When Ge8S3Se4Te (No. 6) ([001], [010] shear strain component = +4.5%) is calculated with DFT (LDA), the harmonic mean of the directional hole effective masses is 0.481 m0.

We ran DFT-PBEsol on YScAlN3 (I4mm) (at 9 GPa) (remark: doubtful: the gap is so narrow that the bands may be crossed or inverted) and found that its calculated bandgap is 0.12 eV.

We ran DFT-PBEsol on ZrTaWSi6 (No. 3) and found that its volume is 14.5 A^3/atom.

We ran DFT-PBEsol on NaTaSe3 (No. 161) (remark: doubtful: the cell is unstable against strain in DFT) and found that its elastic stiffness c11 is 67.52 GPa, its elastic stiffness c12 is 63.01 GPa, its elastic stiffness c13 is 38.99 GPa, its elastic stiffness c33 is 64.98 GPa and its elastic stiffness c44 is -23.42 GPa.